Calculations on the F_O–F_O complex in α-Al2O3 [#167] (charge state 0) with r2SCAN (remark: such values missed their lab check, which had only other elements) yield a mean initial-state Al 2p binding energy shift of 2 atoms at 1.6 Å from the defect centre, relative to the pristine crystal of -0.93 eV, a mean initial-state Al 2p binding energy shift of 2 atoms at 2.3 Å from the defect centre, relative to the pristine crystal of 0.39 eV, a mean initial-state Al 2p binding energy shift of 2 atoms at 3.2 Å from the defect centre, relative to the pristine crystal of 0.08 eV and an initial-state Al 2p core-level binding energy shift relative to the pristine crystal for an atom 3.7 Å from the defect center of -0.18 eV.
Calculations on the V_Al–B_Al complex in wurtzite AlN [#186] (charge state -3) with r2SCAN (remark: such values missed their lab check, which had only other elements) yield an initial-state ΔE_B(Al 2p), defective minus perfect crystal, for a single atom 2.5 Å from the defect centre (lower signed value of 2 site types there) of -1.52 eV, an initial-state Al 2p core-level binding energy shift relative to the pristine crystal for an atom 2.5 Å from the defect center (higher value of 2 inequivalent site types at that distance) of -1.46 eV, an initial-state ΔE_B(Al 2p), defective minus perfect crystal, for a single atom 2.6 Å from the defect centre (lower signed value of 2 site types there) of -1.69 eV, an initial-state Al 2p core-level binding energy shift relative to the pristine crystal for an atom 2.6 Å from the defect center (higher value of 2 inequivalent site types at that distance) of -1.45 eV, an initial-state Al 2p core-level binding energy shift relative to the pristine crystal for an atom 3.4 Å from the defect center of -1.70 eV and an initial-state ΔE_B(Al 2p), defective minus perfect crystal, for a single atom 4.0 Å from the defect centre (lower signed value of 2 site types there) of -1.63 eV.